Calculated properties

With DFT (r2SCAN), we obtain for the vacancy-type Frank partial dislocation in gallium monophosphide (F-43m, no. 216) (Burgers vector 1/3⟨111⟩, line along ⟨110⟩, fault plane (111), core structure: 5/7 ring, with every atom fourfold, dipole array with cores 16 Å apart) (remark: not checked against measurements; the cell has little or no gap, so it may not be converged) a shortest Ga-P bond length at the Ga core of 2.28 angstrom, a max. Ga-P bond length, Ga core of 2.59 angstrom, a shortest Ga-Ga bond length at the Ga core of 2.50 angstrom and a maximum Ga–Ga bond length at the Ga core of 2.58 angstrom.